| Compound | Space group | Method | Result |
|---|---|---|---|
| NiHfW3O12 | Pna21 | DFT-HSE06 | calculated band-gap energy 5.15 eV |
| BiTiW | P4/nmm, #129 | DFT-r2SCAN | ΔE_f -0.07 eV atom⁻¹ |